DFT results

At the r²SCAN level, $\mathrm{Te_{Bi}}$ in InBi (space group P4/nmm, tetragonal) (substitution level 1/16) (remark: doubtful: it relaxed to a cell whose proportions differ from the given one's by over 8%) shows an energy of substitution of -0.69 eV.
At the r²SCAN level, $\mathrm{In_{Ga}}$ in Ti$_4$NiGaN$_2$ (space group P$\bar{6}$m2, hexagonal) (substitution level 1/4) shows an energy of substitution of 0.68 eV.